{"formula": "ordered Sn0.4Si0.1Ge0.5", "sg": "R3m", "xc": "r2SCAN meta-GGA", "remark": "without LO-TO splitting", "maximum zone-center phonon frequency (no LO-TO splitting) [cm^-1]": 365}